Calculated properties

HfCo₂Ga (Fm3̄m, #225)
functional: HSE
remark: doubtful
lowest zone-centre optic mode frequency (negative when imaginary): 164.8 cm-1

Sr₅MgS₆ (C2/m, #12), -2.4% uniaxial strain along [010]
functional: r²SCAN
lowest zone-centre optic mode frequency (negative when imaginary): 91.45 cm-1

MnCo (Pmma, #51), at 8 GPa
functional: HSE
lowest zone-centre optic mode frequency (negative when imaginary): 167.8 cm-1

1T-PtS₂, +2.25% shear strain between [1-100] and [0001]
functional: GFN1-xTB (tight binding)
remark: doubtful: it relaxed to a cell whose proportions differ from the given one's by over 8%
lowest zone-centre optic mode frequency (negative when imaginary): -329.9 cm-1

KNbSe₃ (Amm2, #38)
functional: GGA-PBEsol
lowest zone-centre optic mode frequency (negative when imaginary): 47.83 cm-1

Cs₂TlVSe₄ (I4̄2m, #121), at 1 GPa
functional: GGA-PBEsol
lowest zone-centre optic mode frequency (negative when imaginary): 33.74 cm-1
average ε∞: 6.415
n_avg (long-wavelength limit, mean over directions): 2.533

InGa4BSb6 (P3m1)
functional: GGA-PBEsol
lowest zone-centre optic mode frequency (negative when imaginary): 26.14 cm-1

Pd2Ag2Zn (I4/mmm)
functional: PET-OMat-S (machine-learned potential)
lowest zone-centre optic mode frequency (negative when imaginary): 83.77 cm-1

TaNbV₄ (F4̄3m, #216), on the lattice of ZrNbV4
functional: r²SCAN
lowest zone-centre optic mode frequency (negative when imaginary): 136.8 cm-1

Rb₂Cs₂ThO₄ (C2/m, #12)
functional: SevenNet-l3i5 (machine-learned potential)
lowest zone-centre optic mode frequency (negative when imaginary): 48.00 cm-1

LaNi₂As₂ (I4/mmm, #139), +0.75% biaxial strain in the (001) plane
functional: r²SCAN
lowest zone-centre optic mode frequency (negative when imaginary): -30.93 cm-1

SrCu₄As₂ (R3̄m, #166)
functional: GGA-PBEsol
lowest zone-centre optic mode frequency (negative when imaginary): 63.16 cm-1

NaAgCdGeSe₄ (I4̄, #82), -0.5% uniaxial strain along [100]
functional: GGA-PBEsol
lowest zone-centre optic mode frequency (negative when imaginary): 19.35 cm-1

Ta₃Nb₄ (I4/mmm, #139), -2.4% biaxial strain in the (001) plane
functional: GGA-PBEsol
lowest zone-centre optic mode frequency (negative when imaginary): 42.80 cm-1

Mg3BN3 (P4/mmm), at 16 GPa
functional: PET-MAD-S 1.6 (machine-learned potential)
lowest zone-centre optic mode frequency (negative when imaginary): 150.4 cm-1

SrRu2GeAs (I4mm), +2% biaxial strain in the (001) plane
functional: HSE
lowest zone-centre optic mode frequency (negative when imaginary): 112.7 cm-1